First-principles data

Sc6Cu5Ge in Immm
functional: r²SCAN
shear modulus μ: 42 GPa
E-modulus: 111 GPa

MnPd2Al4 in R-3m
functional: r²SCAN
shear modulus μ: 67 GPa
E-modulus: 172 GPa

RbLi6TaO6 in R-3m
functional: r2SCAN+rVV10
shear modulus μ: 64 GPa
E-modulus: 161 GPa

tetragonal LaEu4O5 in I4/mmm
functional: r²SCAN
shear modulus μ: 66 GPa
E-modulus: 166 GPa

orthorhombic BaPdAl4 in Pmma
functional: r²SCAN
shear modulus μ: 37 GPa
E-modulus: 91 GPa

monoclinic Sc3Pt4Al7 in C2/m
functional: r²SCAN
shear modulus μ: 47 GPa
E-modulus: 127 GPa

cubic Zr2C in Fd-3m
functional: r²SCAN
shear modulus μ: 73 GPa
E-modulus: 185 GPa

cubic ZrTiC in F-43m
functional: r²SCAN
shear modulus μ: 75 GPa
E-modulus: 189 GPa

monoclinic Bi16Ni7VO48 in C2/m
functional: r2SCAN+U
shear modulus μ: 68 GPa
E-modulus: 177 GPa

triclinic SrLaTa2O3N3 in P1
functional: r²SCAN
shear modulus μ: 94 GPa
E-modulus: 237 GPa

SmPdSb2 in P4/nmm
functional: r²SCAN
shear modulus μ: 32 GPa
E-modulus: 83 GPa

orthorhombic PrNi2Ga3 in Cmcm
functional: r²SCAN
shear modulus μ: 56 GPa
E-modulus: 144 GPa